Calculated properties

Within PET-OMat-S (machine-learned potential), zincblende CrSe is found to have an energy relative to the NiAs-type phase of 110.7 meV per atom.